DFT results

formula	symmetry	system	theory	remark	result
Ni(CO)<sub>2</sub>⁻ + NH<sub>3</sub>⁺ ion-pair channel of gas-phase Ni(CO)<sub>2</sub>(NH<sub>3</sub>) under electron impact	-	-	B2GP-PLYP-D3(BJ)//ωB97X-D3(BJ)	not checked against measurements; the double hybrid and the other functionals disagree; spin-contaminated	0 K thermochemical threshold energy 12.57 eV
wurtzite BeO	P63mc	N on O's site, neutral, 1 unpaired electron, 1e20 defects/cm³, averaged over directions	HSE06 (partly with r²SCAN force constants) + T-matrix and Boltzmann transport	the same calculation in r2SCAN missed its lab check; leaves out scattering by the defect's spin or reorientation	suppression of the phonon thermal conductivity at room temperature 42 %; increase in inverse thermal conductivity at room temperature 1.9 m K/kW
gas-phase EI fragmentation pathway CF<sub>4</sub> + e⁻ → CF<sub>3</sub> + F⁺ + 2e⁻	-	-	PBE0-D3(BJ)//ωB97X-D3(BJ)	-	0 K thermochemical threshold energy 22.83 eV
a-Al<sub>2</sub>O<sub>3</sub> with a surface OH coverage of 7.2 per nm²	-	reaction MoOF4 → MoOF3* + F* at a full inhibitor layer of acetic acid (bound by AcOH + OH* → C2H3O2* + H2O; 5.4 per nm²), less one molecule per cell,, 1.11 nm² cell, gas at 10 Pa	transition-state theory on rev-vdW-DF2//r²SCAN+rVV10	not checked against measurements; one patch of a glass that a learned potential made; the reference layer relaxed to a lower form; the slab has a lower form; with estimated vibrations	log10 of the rate constant from the adsorbed state in s⁻¹ at 400 °C 1.3